formula; symmetry; case; functional; nearest-neighbour distance of F in the bulk, charge state +1 [angstrom]; Löwdin atomic charge on F in the bulk (q = +1) [e]
SiC; P6₃mc, #186; substitutional F on the C site at a pure-edge threading dislocation (b = a), 4H polytype, Burgers vector 1/3⟨11-20⟩, line along [0001], glide plane (1-100), lowest core structure found, one defect per 10.1 Å of line; DFT-r2SCAN; 1.78; -0.41